Computed values

Within r2SCAN meta-GGA, an O atom (neighbours Ga at 1.83 Å (which has 4 O), In at 2.09 Å (5 O), In at 2.19 Å (5 O)) in amorphous InGaZnO4 of low density (5.24 g/cm³) (defect-free, quenched sample 4) (remark: not checked against measurements; a learned potential made the glass) is found to have an initial-state O 1s binding energy relative to the average for oxygen in the defect-free film of 0.01 eV.